Task: estimate the r2SCAN meta-GGA result for Na3TlO2 [Pnma].
Answer: vibrational free energy at 50 K 39 meV/atom, vibrational free energy at 100 K 36 meV/atom, vibrational free energy at 200 K 20 meV/atom, vibrational free energy at 298 K -5 meV/atom, vibrational free energy at 600 K -125 meV/atom and vibrational free energy at 1000 K -343 meV/atom

Task: estimate the r2SCAN meta-GGA result for V3Te [Pm-3n].
Answer: vibrational free energy at 50 K 41 meV/atom, vibrational free energy at 100 K 39 meV/atom, vibrational free energy at 200 K 26 meV/atom, vibrational free energy at 298 K 4 meV/atom, vibrational free energy at 600 K -106 meV/atom and vibrational free energy at 1000 K -312 meV/atom

Q: What does r2SCAN+rVV10 give for La3In5S12 [Ia-3d]?
A: The vibrational free energy at 50 K is 34 meV/atom, the vibrational free energy at 100 K is 30 meV/atom, the vibrational free energy at 200 K is 11 meV/atom, the vibrational free energy at 298 K is -18 meV/atom, the vibrational free energy at 600 K is -150 meV/atom and the vibrational free energy at 1000 K is -384 meV/atom.

Task: estimate the r2SCAN meta-GGA result for Ba2SrBiO6 [P21/c].
Answer: vibrational free energy at 50 K 42 meV/atom, vibrational free energy at 100 K 38 meV/atom, vibrational free energy at 200 K 21 meV/atom, vibrational free energy at 298 K -6 meV/atom, vibrational free energy at 600 K -130 meV/atom and vibrational free energy at 1000 K -352 meV/atom

Q: What does r2SCAN+U give for CaFe4O6 [Cmcm]?
A: The vibrational free energy at 50 K is 59 meV/atom, the vibrational free energy at 100 K is 57 meV/atom, the vibrational free energy at 200 K is 49 meV/atom, the vibrational free energy at 298 K is 32 meV/atom, the vibrational free energy at 600 K is -56 meV/atom and the vibrational free energy at 1000 K is -230 meV/atom.

Task: estimate the r2SCAN+U result for Mn2VO6 [P42/mnm].
Answer: vibrational free energy at 50 K 78 meV/atom, vibrational free energy at 100 K 78 meV/atom, vibrational free energy at 200 K 73 meV/atom, vibrational free energy at 298 K 62 meV/atom, vibrational free energy at 600 K -6 meV/atom and vibrational free energy at 1000 K -150 meV/atom

Task: estimate the r2SCAN meta-GGA result for La2AgGaS5 [Cmc21].
Answer: vibrational free energy at 50 K 32 meV/atom, vibrational free energy at 100 K 27 meV/atom, vibrational free energy at 200 K 7 meV/atom, vibrational free energy at 298 K -24 meV/atom, vibrational free energy at 600 K -161 meV/atom and vibrational free energy at 1000 K -402 meV/atom

Task: estimate the r2SCAN+rVV10 result for WSe2 [P-6m2].
Answer: vibrational free energy at 50 K 35 meV/atom, vibrational free energy at 100 K 32 meV/atom, vibrational free energy at 200 K 15 meV/atom, vibrational free energy at 298 K -11 meV/atom, vibrational free energy at 600 K -136 meV/atom and vibrational free energy at 1000 K -360 meV/atom